DFT results

AuFe₂Pd₉ (P4/mmm) | r2SCAN | plasma frequency 4.83 eV | rms Fermi velocity ⟨v_F²⟩^(1/2) 4.50 ×10⁵ m/s | bulk resistivity × electron mean free path 12.5 ×10⁻¹⁶ Ω m² | minimum plasma frequency 4.46 eV | maximum Drude plasma frequency 5.00 eV | ρλ product along the best axis 11.0 ×10⁻¹⁶ Ω m²
Au₅Ca₂Cu₅ (Pmmm) | r2SCAN | plasma frequency 5.85 eV | rms Fermi velocity ⟨v_F²⟩^(1/2) 8.37 ×10⁵ m/s | bulk resistivity × electron mean free path 12.7 ×10⁻¹⁶ Ω m² | minimum plasma frequency 4.80 eV | maximum Drude plasma frequency 7.42 eV | ρλ product along the best axis 8.69 ×10⁻¹⁶ Ω m²
MoNb₂Ta₄ (P1̄) | r2SCAN | plasma frequency 6.38 eV | rms Fermi velocity ⟨v_F²⟩^(1/2) 5.02 ×10⁵ m/s | bulk resistivity × electron mean free path 6.74 ×10⁻¹⁶ Ω m² | minimum plasma frequency 6.10 eV | maximum Drude plasma frequency 6.59 eV | ρλ product along the best axis 6.46 ×10⁻¹⁶ Ω m²
MgAu3Zn2 (Cmmm) | r2SCAN | plasma frequency 7.62 eV | rms Fermi velocity ⟨v_F²⟩^(1/2) 12.5 ×10⁵ m/s | bulk resistivity × electron mean free path 11.0 ×10⁻¹⁶ Ω m² | minimum plasma frequency 7.36 eV | maximum Drude plasma frequency 8.07 eV | ρλ product along the best axis 10.0 ×10⁻¹⁶ Ω m²